DFT-PBE run on orthorhombic LaTiSi2 (space group No. 26) finished: density of states within about 0.2 eV of the Fermi level = 0.776 states/eV per atom
RPBE run on Ti4CS (space group I-4m2), (100) surface, 8.9 Å film finished: density of states within about 0.2 eV of the Fermi level = 0.762 states/eV per atom
WC run on hexagonal BiPd (11-20) surface (space group No. 194), film thickness 6.5 Å finished: density of states within about 0.2 eV of the Fermi level = 0.829 states/eV per atom
WC run on monoclinic Ti2GeSi3 (001) surface (space group No. 13), film thickness 8.6 Å finished: density of states within about 0.2 eV of the Fermi level = 0.701 states/eV per atom
DFT-PBE run on rhombohedral TaNbCN (11-20) surface (space group No. 160), film thickness 7.9 Å finished: density of states within about 0.2 eV of the Fermi level = 0.404 states/eV per atom
DFT (LDA) run on Ag2Cu, (0001)-cut slab, slab thickness ca. 13 Å, Miller indices {111} in the underlying cubic lattice, Cd substitution at the outermost Ag positions finished: density of states within about 0.2 eV of the Fermi level = 0.298 states/eV per atom
DFT-PBEsol run on VSnO4 (space group Cmmm), (100) surface, 9.7 Å film (remark: doubtful) finished: density of states within about 0.2 eV of the Fermi level = 0.203 states/eV per atom, spin polarisation near the Fermi level = 99.97 %
SCAN run on monoclinic RhSi (space group No. 14) (remark: doubtful) finished: density of states within about 0.2 eV of the Fermi level = 0.080 states/eV per atom
DFT-PBE run on W, (111)-cut slab, thickness ≈ 7 Å finished: density of states within about 0.2 eV of the Fermi level = 0.949 states/eV per atom
DFT-PBEsol run on tetragonal ThRh2Si2 (100) surface (space group No. 139), film thickness 6.1 Å finished: density of states within about 0.2 eV of the Fermi level = 0.826 states/eV per atom
DFT-PBE run on tetragonal Ta2W (space group No. 123) finished: density of states within about 0.2 eV of the Fermi level = 0.925 states/eV per atom
MS2 run on hexagonal close-packed Zn (0001) surface, film thickness 9.9 Å (remark: doubtful) finished: density of states within about 0.2 eV of the Fermi level = 0.185 states/eV per atom
DFT (LDA) run on cubic LiCd (001) surface (space group No. 227), film thickness 11.3 Å finished: density of states within about 0.2 eV of the Fermi level = 0.330 states/eV per atom
DFT-r2SCAN run on monoclinic NbCoTe2 (space group No. 14), 2D sheet, layer count 2 finished: density of states within about 0.2 eV of the Fermi level = 0.693 states/eV per atom
DFT-r2SCAN run on Ta2WMo2 (space group Fmmm), (010) surface, 4.6 Å film finished: density of states within about 0.2 eV of the Fermi level = 1.011 states/eV per atom
DFT-PBE run on Ni, (0001)-cut slab, thickness ≈ 8 Å finished: density of states within about 0.2 eV of the Fermi level = 1.899 states/eV per atom, spin polarisation near the Fermi level = -82.67 %, largest spin moment on one atom = 0.722 μB